Computed values

Compound & Symmetry & System & Method & Remark & Result \\
\hline
CH3NH2* → CH3* + NH2* reaction on silicon-terminated MnP-type RhSi(011) (axes b < a < c) & - & - & optB88-vdW//rev-vdW-DF2 & not checked against measurements & reaction energy (each species adsorbed separately) -0.75 eV \\
SiCl2CH3* fragmentation step giving CH3* + SiCl2* on an Co(0001) slab & - & - & harmonic transition-state theory on RPBE//rev-vdW-DF2 & - & log10 of the forward rate constant in s⁻¹ (200 °C) 2.8; log10 of the forward rate constant in s⁻¹ (300 °C) 4.4; log10 of the forward rate constant in s⁻¹ (400 °C) 5.6; log10 of the backward rate constant in s⁻¹ (300 °C, per site at unit coverages) 6.8 \\
a free-standing (001) film of 7 cation layers cut from brookite (Pbca) TiO2 & - & indexed on a 9.2 × 5.4 × 5.1 Å cell, bare & r2SCAN+rVV10 & not checked against measurements & effective coordination number in cation layer 1 (counted from the surface, mean of both faces) 4.2; effective coordination number in cation layer 2 (counted from the surface, mean of both faces) 5.1; effective coordination number in cation layer 3 (counted from the surface, mean of both faces) 5.7; effective coordination number in cation layer 4 (counted from the surface, mean of both faces) 5.7 \\
gaseous SnCl3(OAc) & - & name: (acetato)trichlorotin & ωB97M-V//ωB97X-D3(BJ) & not checked against measurements & vertical ionization energy 11.48 eV; adiabatic ionization energy (the cation is rearranged) 10.26 eV; vertical electron affinity 0.77 eV; adiabatic electron affinity 2.25 eV; anion vertical detachment energy 3.70 eV \\
ferroelectric LiO3Ta & R3c, #161 & Ru atom occupying a Li lattice site & HSE06 hybrid DFT & less sure for a partly filled d or f shell; an unsure finite-size correction; the carriers may be the host's own; a charge may not be stable; the host's gap is unsure & transition level above valence band (+5/+4) 0.35 eV; transition level below conduction band (+5/+4) 5.13 eV \\
SiCl2I2(ads) → SiClI2(ads) + Cl(ads) on Si-terminated PtSi(011) (axes b < a < c) & - & - & harmonic transition-state theory on rev-vdW-DF2 & this method missed its lab check on barriers; a bond is so stretched that an adsorbate may be little more than its pieces; further bonds break past the saddle & log10 of the backward rate constant in s⁻¹ (300 °C, per site at unit coverages) -6.5 \\
W (bcc) sigma-5 (210)[001] symmetric tilt boundary containing Mo & - & ground-state solute position, one solute per 0.90 nm² of boundary & r2SCAN meta-GGA & - & shortest Mo-W distance from the solute 2.50 Å; Bader charge of the Mo solute 0.07 e; Voronoi volume of the Mo solute 16.7 Å³ \\
orthorhombic La2Te5 & Cmcm, #63 & structure optimized with r2SCAN, axes chosen so that b > c > a & r2SCAN meta-GGA & without dispersion, so weakly bound layers or chains may lie too far apart & product ρλ of resistivity and mean free path (constant mean free path, along a) 16.6 ×10⁻¹⁶ Ω m²; product ρλ of resistivity and mean free path (constant mean free path, along b) 117000 ×10⁻¹⁶ Ω m²; product ρλ of resistivity and mean free path (constant mean free path, along c) 16.6 ×10⁻¹⁶ Ω m²; product ρλ of resistivity and mean free path (constant mean free path, from the conductivity's mean over directions) 25.0 ×10⁻¹⁶ Ω m² \\
gaseous NiCl2(cod) & - & name: dichloro(1,5-cyclooctadiene)nickel & ωB97M-V//ωB97X-D3(BJ) & not checked against measurements; spin-contaminated & adiabatic ionization energy (the cation is rearranged) 8.47 eV \\
gaseous Mo(O)H & - & name: hydridooxomolybdenum & ωB97M-V without VV10//ωB97X-D3(BJ) & not checked against measurements & mean static electronic polarizability 8.62 Å³ \\
F in an interstice of the coincidence-type interphase boundary between (110)-oriented tetragonal MoSi2 and (0001)-oriented, Ta-terminated WC-type TaN & - & one impurity atom per 0.71 nm², near-coincidence match of 4:9 surface cells, in-plane rotation 0.1°, misfit accommodated by straining TaN 2.8% and 2.5% & DFT (PBEsol) & not checked against measurements; an idealized interface, with no sites tried inside the TaN & segregation energy from an interstitial site in bulk MoSi2 (negative if bound) (most stable site) -3.99 eV \\
bare Rh(111) & - & O atom (bonded to C, and to Rh of the surface) of intact adsorbed CF3COOH, coverage 1.01 per nm² & r2SCAN ΔSCF on r2SCAN+rVV10 geometries & not checked against measurements & core-level O 1s binding-energy shift (relative to O bonded to C in gaseous CF3COOH, after adding the adsorbate-free surface's work function) -4.12 eV; initial-state part of the O 1s shift (relative to O bonded to C in gaseous CF3COOH, after adding the adsorbate-free surface's work function) 0.05 eV; final-state (screening) part of the O 1s shift (relative to O bonded to C in gaseous CF3COOH, after adding the adsorbate-free surface's work function) -4.17 eV \\
gaseous TiC10H27N3Si in the saturated vapor over solid Ti2(C6H15NSi)2(NMe2)4 (C6H15NSi has SMILES CC(C)(C)[Si](C)(C)[N-2]) & - & molecular crystal, SG P21/c, 2 f.u./primitive cell & r2SCAN-D4//rev-vdW-DF2 & the same calculation in rev-vdW-DF2 missed its lab check on differences between like compounds; melting and decomposition are ignored; this method overstates metal-organics' vapor pressures, on average over tenfold & mole fraction (at the temperature where the vapor pressure is 1 Torr) 9.3e-22 \\
Si(100)-(2×1), with one OH and one H on each dimer, and every OH on the same side of the row & - & surface O atom (bonded to Si, and to Mo of the adsorbate; level with the adsorbate-free surface's top heavy atom; one of 2 alike) beside the adsorbed product of the step O-H* + O-MoO2Cl* → (O)2MoO2* + HCl (earlier: MoO2Cl2 binds at O-H and loses Cl as HCl), coverage 0.85 per nm² & r2SCAN on r2SCAN+rVV10 geometries & the product may have lower forms & Bader charge of O (ground state) -1.34 e \\
the gas-phase reaction RuBr3 → RuBr2 + Br & - & - & a collision-limit estimate on PBE0-D3(BJ) & not checked against measurements; spin-orbit coupling is treated only roughly & log10 of an upper bound on the high-pressure rate constant in s⁻¹ (200 °C) -6.9; log10 of an upper bound on the high-pressure rate constant in s⁻¹ (300 °C) -3.0; log10 of an upper bound on the high-pressure rate constant in s⁻¹ (400 °C) -0.3 \\
amorphous InGaZnO4 of low density (4.75 g/cm³) & - & Zn atom (bonded to 4 O; 2.86 Å from the defect) at interstitial H (charge -1; as a hydroxyl; nearest metals Zn at 2.6 Å, In at 2.8 Å, In at 2.8 Å, Zn at 2.9 Å and Zn at 3.1 Å) & HSE06 on r2SCAN geometries & such values missed their lab check; a learned potential made the glass; it may ionize in a larger cell; metals trap two of the electrons, and in HSE06 such forms are almost never as stable as charge +1 & quadrupole coupling C_Q of ⁶⁷Zn 20.6 MHz \\
the gas-phase abstraction Zn(C2H5)2 + CH3 → Zn(CH3CH)(C2H5) + CH4 & - & - & r2SCAN-D4//ωB97X-D3(BJ) & the same calculation in ωB97M-V missed its lab check on activation energies & activation enthalpy at 298 K (from separated reactants, doublet path) 25.4 kJ/mol \\
clean Ru(0001) & - & reaction [C5H9O2]* + HfCl4 → Cl* + [C5H9O2]HfCl3* at a full inhibitor layer of pivalic acid (bound by tBuCOOH → C5H9O2* + ½ H2; 3.8 per nm²), 1.57 nm² supercell & rev-vdW-DF2//r2SCAN+rVV10 & not checked against measurements; the top may be a constrained point on the way into the layer & transition-state energy (relative to the separated reactants) 0.67 eV \\
α-cristobalite SiO2(101) with 4.9 single silanols per nm² & - & reaction Hf-O-H* + SiH3(NiPr2) → Hf-O-SiH3* + HNiPr2 (next cycle's ligand exchange; following O-H* + HfCl4 → O-HfCl3* + HCl and then O-HfCl3* + H2O → O-HfCl2(OH)* + HCl and then O-HfCl2(OH)* + H2O → O-HfCl(OH)2* + HCl and then O-HfCl(OH)2* + H2O → O-Hf(OH)3* + HCl; the grafted Hf is bonded to one O and one OH of the surface), 1.63 nm² cell & r2SCAN+rVV10 & - & zero-point correction to the activation barrier (from the adsorbed state) -0.07 eV; zero-point correction to the transition-state energy (relative to the separated reactants) -0.06 eV; zero-point correction to the adsorption energy before reaction 0.01 eV; zero-point correction to the reaction energy (from the separated reactants to the separated products) 0.03 eV \\
wurtzite-type AlN with scandium substituted on 33.3% of the cation sites & - & (0001)-oriented film at +2% biaxial strain, single Al32Sc16N48 special quasirandom structure & DFT-LDA & not checked against measurements & static permittivity perpendicular to c (at fixed strain) 10.06; static permittivity along c (at fixed strain) 16.45 \\
HfF4(100) & - & reaction Hf* + 4 F* + 4 HBr(g) → Hf vacancy + HfBr4(g) + 4 HF(g) at a top Hf atom (originally bonded to 6 F), 1.52 nm² cell & HSE06-D3(BJ)//r2SCAN+rVV10 & r2SCAN+rVV10 missed its lab check on which materials etch & overall reaction energy per atom removed 3.64 eV \\
gaseous GeMe(NH2) & - & name: amido(methyl)germanium & CCSD(T)//ωB97X-D3(BJ) & not checked against measurements & vertical ionization energy 8.63 eV; adiabatic ionization energy 8.23 eV \\
combined attack of HF(aq) and H3O⁺(aq) that cleaves the Si–N bond in silicon nitride modeled as the cluster Si(NH2)3-N(SiH3)2 & - & associative mechanism, 3 additional explicit waters, preformed etchant complex at 1 mol/L & LC-ωPBE-D3(BJ)/SMD//B3LYP-D4 & this method missed its lab check; the change with temperature is unreliable; probably overstates the barrier, as another protonated group would leave first; ωB97M-V's Si-N barriers are far below those from measured etch rates & log10 of the Eyring rate per bond in s⁻¹ (80 °C, 1 mol/L of preassociated etchant) 1.6 \\
aqueous cleavage of the Si-O bond of Si(SiH3)3-OH (a cluster model of silicon) by HF2⁻ & - & 1 M etchant, 3 more waters treated explicitly, associative channel & r2SCAN-D4/SMD//B3LYP-D4 & this method missed its lab check; the change with temperature is unreliable & log10 of the Eyring rate per bond in s⁻¹ (80 °C, 1 mol/L of etchant) 3.9 \\